First-principles data

GLLB-SC predicts that a nanosheet of cadmium chloride (remark: doubtful) has a reciprocal of the direction-averaged inverse hole effective mass of 1.336 m₀. DFT-PBEsol gives CuSc2Al3O8 in P1 (remark: doubtful) a reciprocal of the direction-averaged inverse hole effective mass of 6.329 m₀.